## orthorhombic tridymite (SiO2) (space group C2221)
DFT (PBE) results
remark: doubtful
hole mass (harmonic mean over directions): 2.362 m_e

## open-framework Si (Si24) (space group Cmcm, orthorhombic)
GFN1-xTB (tight binding) results
calculated band gap: 0.47 eV
lab value: band gap = 1.3 eV (Si24, orthorhombic, direct, approximate value)

## MoNb (space group R-3m, rhombohedral)
SCAN results
remark: doubtful: it includes the strain energy of another functional's geometry
energy of formation: 0.28 eV per atom

## ordered CdSe0.5Te0.5 (space group R-3m, rhombohedral), -1.2% isotropic strain within the (0001) plane
DFT (PBEsol) results
volume: 24.4 Å³ per atom